Simulation summary

Crystal; Symmetry; Theory; Heat of formation [eV atom⁻¹]
BaSr3Zn; C2/m; DFT-r2SCAN; 0.0